Calculated properties

According to DFT (r2SCAN), RhPtGa3 (Immm) has an elastic stiffness C44 of 39.2 GPa, an elastic stiffness C55 of 82.0 GPa and an elastic stiffness C66 of 40.1 GPa.

According to DFT (r2SCAN), tetragonal CuTa<sub>4</sub>B (P4/mcc, tetragonal) has an elastic stiffness C11 of 355 GPa, an elastic stiffness C12 of 172 GPa, an elastic stiffness C13 of 157 GPa, an elastic stiffness C33 of 367 GPa, an elastic stiffness C44 of 132 GPa and an elastic stiffness C66 of 141 GPa.